Computed values

With PBEsol+DMFT, we obtain for a (110)-oriented surface of Zr2CoNiSb2 (I-42d) (t_film = 4.3 Å) a calculated band gap of 0.00 eV.

Calculations on Rb2HgO2 (I4/mmm) with GGA-PBEsol yield a calculated band gap of 2.22 eV.

Calculations on MoPt2Si3 (Pmc2_1) with GGA-PBEsol yield a calculated band gap of 0.00 eV.

With HISS, we obtain for Pd2CuIn (P3m1) a calculated band gap of 0.00 eV.

With HSE06+D3(BJ), we obtain for HfTiBr5I (Cm) a calculated band gap of 1.05 eV.

With GGA-PBEsol, we obtain for a (100)-oriented surface of CaRh2Al2 (P4/mbm) (t_film = 7.4 Å) a calculated band gap of 0.00 eV.

Calculations on Sc2CuAg3 (P4mm) with HSEsol yield a calculated band gap of 0.00 eV.

Calculations on a (10-10)-oriented surface of In2GaN3 (P-3m1) (t_film = 8.3 Å) with vdW-DF yield a calculated band gap of 0.00 eV.

Calculations on a (001)-oriented surface of alpha-gallium(II) bromide (Pnna) (t_film = 15.0 Å) with HSEsol yield a calculated band gap of 4.07 eV.

Calculations on a (10-11)-oriented surface of Ta6Ru7 (R-3m) (t_film = 13.1 Å) with HSE yield a calculated band gap of 0.00 eV.

Calculations on LaY3LuP5 (Cm) with HSE yield a calculated band gap of 0.00 eV.

Calculations on a (110)-oriented surface of CaAgF4 (I4_1/a) (t_film = 8.1 Å) with HSE (remark: doubtful: the cells may differ in a second way, such as a distortion that only some of them made, so their differences needn't come from the stated change) yield a calculated band gap of 0.82 eV.